Calculated properties

formula & symmetry & case & theory & remark & result \\
\hline
Cd2PCl & R3m & - & r²SCAN+D4 & - & volume per atom 27.5 Å³ per atom \\
MgCdZn4O6 & P2/m & neutral Mg-on-Zn antisite (site 2 of 2), 24-atom cell & PBE0@PBE & - & theoretical largest eigenvalue gap in the neighborhood of the Fermi level 3.314 eV; theoretical energy gap between occupied and unoccupied states 3.314 eV \\
Nb3MoN4 & Pmm2 & Sb_Nb (site 3 of 3), 16.7% Sb doping & DFT-PBE & - & electronic density of states near the Fermi level (within about 0.4 eV) 0.341 states/eV per atom \\
WGeSi(110) surface & I4mm & 13.9 Å slab & RPBE & doubtful: it includes the strain energy of another functional's geometry & surface energy γ 1.84 J m-2 \\
SnMoS4 & P-6m2 & - & PBE+D3(BJ) & - & a-axis lattice constant 3.367 angstrom; cell length c 11.89 angstrom \\
ordered Ga0.125Al0.875 & Cmmm & Sn_Ga, 1 out of 4 & revPBE+D3(BJ) & doubtful: it includes the strain energy of another functional's geometry & ΔE_sub 0.69 eV \\
ordered Bi2Te1.5Se1.5 & - & V_Te^{0} (3-fold site) in a sheet, calculated in a cell of 20 atoms & RPBE+D3 & doubtful & electron affinity 4.46 eV \\
zinc phosphide (Zn3P2) & Ia-3 & S_P (site 1 of 2), 1 out of 16 & DFT-PBEsol & - & ΔE_sub -0.32 eV \\